{"formula": "PbSnSe2", "case": "sheet", "xc": "r²SCAN", "remark": "doubtful", "CBM depth below vacuum [eV]": 4.98}
{"formula": "Pt2NiCo", "sg": "Pmmm, orthorhombic", "case": "superlattice, 3/3 stacking", "xc": "GGA-PBEsol", "volume [Å³ per atom]": 12.9}